| Crystal | Symmetry | Case | Theory | me* [m_0] |
|---|---|---|---|---|
| CaPb2Hf3O9 | Cmmm | under 4.5 GPa | DFT-PBEsol | 0.55 |
| WMo2S6 | - | freestanding sheet, isotropic in-plane strain of +3% | GFN1-xTB (tight binding) | 0.46 |